Simulation summary

We ran GGA-PBEsol on hexagonal SrSiTeO₆ (P6̄c2, No. 188) and found that its direction-averaged hole mass m_h (harmonic mean) is 2.459 m_e, its Hill-averaged shear modulus G_H is 56.42 GPa, its aggregate Young's modulus Y (VRH) is 145.7 GPa, its C11 is 266.2 GPa and its C12 is 119.3 GPa.